{"compound": "rhombohedral GeSe", "method": "PBE", "lowest optical phonon frequency at Γ (imaginary shown as negative) [cm^-1]": 97.37}
{"compound": "trigonal LiAlS2", "space_group": "P3m1", "method": "WC", "lowest optical phonon frequency at Γ (imaginary shown as negative) [cm^-1]": 78.49}